Computed values

| compound | symmetry | system | lab value | method | remark | result |
|---|---|---|---|---|---|---|
| RhSnTe | P2$_{1}$/c | - | - | mTASK | - | strong-absorption edge at α = 10 × 10⁴ cm⁻¹ 1.113 eV; spectral reflectance at 589 nm 46.77 %; real refractive index (589 nm) 4.476; extinction coefficient at 589 nm 1.910; real refractive index (193 nm) 1.470; extinction coefficient at 193 nm 2.317 |
| Li8SnGeO8 | Amm2 | - | - | HSE06 hybrid DFT | - | strong-absorption edge at α = 10 × 10⁴ cm⁻¹ 5.513 eV; spectral reflectance at 589 nm 6.637 %; real refractive index (589 nm) 1.694; extinction coefficient at 589 nm 0.000; real refractive index (193 nm) 1.922; extinction coefficient at 193 nm 0.385 |
| CdZn$_{3}$O$_{4}$ | R$\bar{3}$m | - | - | HSE06 hybrid DFT | - | strong-absorption edge at α = 10 × 10⁴ cm⁻¹ 3.645 eV; spectral reflectance at 589 nm 13.71 %; real refractive index (589 nm) 2.176; extinction coefficient at 589 nm 0.001; real refractive index (193 nm) 2.192; extinction coefficient at 193 nm 0.688 |
| SbNO$_{2}$F$_{6}$ | Cmmm | under 8 GPa | - | r2SCAN+D3(BJ) | - | strong-absorption edge at α = 10 × 10⁴ cm⁻¹ 5.036 eV; spectral reflectance at 589 nm 6.013 %; real refractive index (589 nm) 1.650; extinction coefficient at 589 nm 0.000; real refractive index (193 nm) 1.703; extinction coefficient at 193 nm 0.227 |
| MoSbF$_{6}$ | R$\bar{3}$ | cell parameters taken from MoBiF$_{6}$ | - | r2SCAN meta-GGA | - | strong-absorption edge at α = 10 × 10⁴ cm⁻¹ 4.512 eV; spectral reflectance at 589 nm 8.777 %; real refractive index (589 nm) 1.842; extinction coefficient at 589 nm 0.000; real refractive index (193 nm) 1.384; extinction coefficient at 193 nm 0.656 |
| Cd$_{5}$Pb$_{3}$S$_{7}$Te | Cm | - | - | HSE06 hybrid DFT | - | strong-absorption edge at α = 10 × 10⁴ cm⁻¹ 2.975 eV; spectral reflectance at 589 nm 20.77 %; real refractive index (589 nm) 2.675; extinction coefficient at 589 nm 0.000; real refractive index (193 nm) 1.929; extinction coefficient at 193 nm 1.813 |
| K2NiF4-type Ba$_{2}$ZrO$_{4}$ | - | - | - | HSEsol | - | strong-absorption edge at α = 10 × 10⁴ cm⁻¹ 5.561 eV; spectral reflectance at 589 nm 11.28 %; real refractive index (589 nm) 2.012; extinction coefficient at 589 nm 0.000; real refractive index (193 nm) 2.781; extinction coefficient at 193 nm 0.718 |
| modified spinel Mg$_{2}$SiO$_{4}$ | - | under 5 GPa | Mg2SiO4 (β, Imma) at ambient pressure: refractive index 1.702 (polycrystal, at 589 nm, mean index, very fine-grained pseudo-isotropic sample) | r2SCAN meta-GGA | - | strong-absorption edge at α = 10 × 10⁴ cm⁻¹ 7.427 eV; spectral reflectance at 589 nm 6.355 %; real refractive index (589 nm) 1.674; extinction coefficient at 589 nm 0.000; real refractive index (193 nm) 1.900; extinction coefficient at 193 nm 0.060 |
| inverse perovskite Sr$_{3}$GeO | Pnma | - | - | SG4 | doubtful | strong-absorption edge at α = 10 × 10⁴ cm⁻¹ 0.649 eV |
| SO3 | P21/c | - | - | HSE06+D3(BJ) | - | strong-absorption edge at α = 10 × 10⁴ cm⁻¹ 8.485 eV; spectral reflectance at 589 nm 5.785 %; real refractive index (589 nm) 1.633; extinction coefficient at 589 nm 0.000; real refractive index (193 nm) 1.801; extinction coefficient at 193 nm 0.000 |
| SeOCl2 | P21/m | at 0.5 GPa | - | r2SCAN+D3(BJ) | - | strong-absorption edge at α = 10 × 10⁴ cm⁻¹ 3.603 eV; spectral reflectance at 589 nm 14.10 %; real refractive index (589 nm) 2.202; extinction coefficient at 589 nm 0.000; real refractive index (193 nm) 1.274; extinction coefficient at 193 nm 0.528 |
| chalcopyrite CuAlS2 | I-42d | +2% biaxial strain in the (110) plane | unstrained CuAlS2 (chalcopyrite, I-42d): refractive index 2.4 | DFT (PBEsol) | - | strong-absorption edge at α = 10 × 10⁴ cm⁻¹ 2.846 eV; spectral reflectance at 589 nm 25.01 %; real refractive index (589 nm) 2.997; extinction coefficient at 589 nm 0.110; real refractive index (193 nm) 2.972; extinction coefficient at 193 nm 1.926 |
| Cd$_{3}$HgS$_{4}$ | Amm2 | - | - | mBJ | - | strong-absorption edge at α = 10 × 10⁴ cm⁻¹ 3.123 eV; spectral reflectance at 589 nm 17.10 %; real refractive index (589 nm) 2.410; extinction coefficient at 589 nm 0.028; real refractive index (193 nm) 2.223; extinction coefficient at 193 nm 1.133 |
| Ba$_{2}$BiTaO$_{6}$ | C2/m | +1.5% strain applied along the [001] axis | - | r2SCAN meta-GGA | - | strong-absorption edge at α = 10 × 10⁴ cm⁻¹ 3.655 eV; spectral reflectance at 589 nm 16.79 %; real refractive index (589 nm) 2.389; extinction coefficient at 589 nm 0.000; real refractive index (193 nm) 1.889; extinction coefficient at 193 nm 1.516 |
| Ca4Al2Ge2AsP | Pm | on the lattice of Sr4Al2Ge2AsP | - | r2SCANh | - | strong-absorption edge at α = 10 × 10⁴ cm⁻¹ 1.420 eV; spectral reflectance at 589 nm 33.94 %; real refractive index (589 nm) 3.469; real refractive index (193 nm) 1.215; extinction coefficient at 193 nm 2.016 |
| HfSn$_{2}$PtS$_{8}$ | P3m1 | (0001) in-plane biaxial strain of +3.6%, no out-of-plane cell relaxation | - | GW (G0W0 from HSE06) | - | strong-absorption edge at α = 10 × 10⁴ cm⁻¹ 2.371 eV; spectral reflectance at 589 nm 28.04 %; real refractive index (589 nm) 3.251; extinction coefficient at 589 nm 0.012; real refractive index (193 nm) 2.722; extinction coefficient at 193 nm 1.815 |